| compound | symmetry | expt. | functional | formation energy [eV per atom] |
|---|---|---|---|---|
| tetragonal CoIn2Se4 | I-42m, no. 121 | - | r2SCAN+rVV10 | -0.57 |
| monoclinic C17H14ClNO | P21, no. 4 | - | r2SCAN+rVV10 | -0.04 |
| tetragonal Ca2CuIn | P4/mmm, no. 123 | - | r2SCAN meta-GGA | -0.27 |
| tetragonal Mg2ZrRh3 | P4/mmm, no. 123 | - | r2SCAN meta-GGA | -0.72 |
| rhombohedral Mg2BiS | R-3m, no. 166 | - | r2SCAN meta-GGA | -0.87 |
| hexagonal TiWP | P-62m, no. 189 | - | r2SCAN meta-GGA | -0.82 |
| ZrRuPdIn | F-43m | - | r2SCAN meta-GGA | -0.57 |
| monoclinic Y2Zn2Ga | C2/m, no. 12 | - | r2SCAN meta-GGA | -0.52 |
| monoclinic Ba4SrAg2 | P21/m, no. 11 | - | r2SCAN meta-GGA | -0.11 |
| C7H4N2O2Se | P21 | - | r2SCAN+rVV10 | 0.08 |
| trigonal Ba3CaRu2O9 | P-3m1, no. 164 | - | r2SCAN meta-GGA | -2.38 |
| triclinic Sr4TiN4 | P-1, no. 2 | - | r2SCAN meta-GGA | -1.15 |
| orthorhombic LaNiAl2 | Cmcm, no. 63 | - | r2SCAN meta-GGA | -0.61 |
| monoclinic RbCaZnCl5 | C2/c, no. 15 | - | r2SCAN+rVV10 | -2.17 |
| CrRu5Si4 | P4/mmm | - | r2SCAN meta-GGA | -0.55 |
| rhombohedral magnesium sulfite | R-3, no. 148 | MgSO3 (phase not stated): formation enthalpy = -241 kcal/mol, or -2.09 eV/atom (298 K) | r2SCAN meta-GGA | -2.02 |
| AgIn12Bi6 | R-3 | - | r2SCAN+rVV10 | 0.06 |
| trigonal KMgNiIO6 | P312, no. 149 | - | r2SCAN meta-GGA | -1.37 |
| trigonal Gd6NiSi2S14 | P3, no. 143 | - | r2SCAN meta-GGA | -1.82 |
| monoclinic MnTeSe4 | C2/m, no. 12 | - | r2SCAN+rVV10 | -0.30 |
| tetragonal Rh5SnP | P4/mmm, no. 123 | - | r2SCAN meta-GGA | -0.46 |
| hexagonal TlNiF3 | P63/mmc | - | r2SCAN+U | -2.17 |
| hexagonal Cr3TeO8 | P63mc, no. 186 | - | r2SCAN+U | -1.84 |
| orthorhombic ScIrIn2 | Cmcm, no. 63 | - | r2SCAN meta-GGA | -0.58 |